DFT results

Crystal  Symmetry  Case  Method  Result
Al<sub>3</sub>C  R-3m  -  r2SCAN meta-GGA  density of states within about 0.4 eV of the Fermi level 0.227 states/eV per atom
V<sub>2</sub>RhPt<sub>5</sub>  Pbam  -  DFT-LDA  density of states within about 0.4 eV of the Fermi level 1.078 states/eV per atom; spin polarisation near the Fermi level 55.26 %; largest spin moment on one atom 1.208 μB
Zr<sub>4</sub>GeP<sub>2</sub>  P2<sub>1</sub>/m  neutral zirconium monovacancy (V<sub>Zr</sub>) (next to 2 Ge and 2 P), periodic cell with 28 atoms  HSE06 hybrid DFT  density of states within about 0.4 eV of the Fermi level 0.421 states/eV per atom
CaAl<sub>2</sub>Si<sub>2</sub>  P6<sub>3</sub>/mmc  neutral aluminum self-interstitial (Al<sub>i</sub>), periodic cell with 30 atoms  r2SCAN meta-GGA  density of states within about 0.4 eV of the Fermi level 0.191 states/eV per atom
CuNiIrS<sub>4</sub>  Imma  -  SG4  density of states within about 0.4 eV of the Fermi level 0.513 states/eV per atom
1T-palladium ditelluride  -  gallium atom occupying a palladium lattice site (Ga<sub>Pd</sub>), site fraction 1/9  r2SCAN meta-GGA  density of states within about 0.4 eV of the Fermi level 0.450 states/eV per atom
TiIr<sub>2</sub>Cu  P4/mmm  neutral iridium monovacancy (V<sub>Ir</sub>), periodic cell with 32 atoms  HSEsol  density of states within about 0.4 eV of the Fermi level 0.541 states/eV per atom
CaScAu<sub>4</sub>Al<sub>2</sub>  R-3m  -  HSE06 hybrid DFT  density of states within about 0.4 eV of the Fermi level 0.330 states/eV per atom
Au<sub>3</sub>Cu<sub>2</sub>  I4/mmm  platinum atom occupying a copper lattice site (Pt<sub>Cu</sub>), site fraction 1/10  r2SCAN+rVV10  density of states within about 0.4 eV of the Fermi level 0.271 states/eV per atom
Ta<sub>15</sub>ScNb<sub>14</sub>C<sub>15</sub>  P31m  -  r2SCAN meta-GGA  density of states within about 0.4 eV of the Fermi level 0.353 states/eV per atom
Sc<sub>5</sub>Ge<sub>3</sub>  P6<sub>3</sub>/mcm  niobium atom occupying a scandium lattice site (Nb<sub>Sc</sub>) (8-fold site), Nb doping level: 10%  WC  density of states within about 0.4 eV of the Fermi level 0.732 states/eV per atom
LaPtSn  P31m  neutral platinum monovacancy (V<sub>Pt</sub>) (next to 3 La and 6 Sn), periodic cell with 27 atoms  DFT (PBEsol)  density of states within about 0.4 eV of the Fermi level 0.455 states/eV per atom
Mn5Si3-type Zr<sub>5</sub>Si<sub>3</sub>  -  cadmium atom occupying a zirconium lattice site (Cd<sub>Zr</sub>) (15-fold site), site fraction 1/20  HSE06 hybrid DFT  density of states within about 0.4 eV of the Fermi level 0.381 states/eV per atom
HfCrAl<sub>6</sub>  P4/mmm  molybdenum atom occupying a chromium lattice site (Mo<sub>Cr</sub>), site fraction 1/4  DFT-LDA  density of states within about 0.4 eV of the Fermi level 0.441 states/eV per atom; spin polarisation near the Fermi level 16.10 %; net spin moment of the cell 4.351 μB; largest spin moment on one atom 1.752 μB
Ti2Mn2Ir2AlGe  P-4m2  neutral Ti vacancy (site 2 of 2), 32-atom cell  r2SCAN meta-GGA  density of states within about 0.4 eV of the Fermi level 0.300 states/eV per atom; spin polarisation near the Fermi level 64.68 %; net spin moment of the cell 16 μB; largest spin moment on one atom 3.857 μB
MgRhCu<sub>2</sub>  P4/mmm  neutral magnesium monovacancy (V<sub>Mg</sub>), periodic cell with 32 atoms  r2SCAN meta-GGA  density of states within about 0.4 eV of the Fermi level 0.566 states/eV per atom